InGaZnO₄ glass, reaction Zn-O + NH3 → Zn-NH2 + H-O of one molecule with one Zn-O bond, local environment of one typical 2.01 Å bond: 4 O around the attacked Zn, 2 Zn and 2 In around the departing O, with angles of 107°, 118° and 127° to the bond at the latter
functional: r2SCAN+rVV10
remark: this method missed its lab check on reaction energies; a learned potential made the glass; other bonds change too; the search is unsure in glasses with a metal; the molecule falls apart with next to no barrier
G(products) − G(reactants) at 25 °C with each gas at 1 bar: 1.94 eV
G(products) − G(reactants) at 400 °C with each gas at 1 bar: 2.60 eV
G(products) − G(reactants) at 900 °C with each gas at 1 bar: 3.43 eV